Calculated properties

PBEsol run on CdInAsS (space group R3m), (11-20)-oriented surface, film 8.5 angstroms in thickness finished: CBM depth below vacuum = 4.13 eV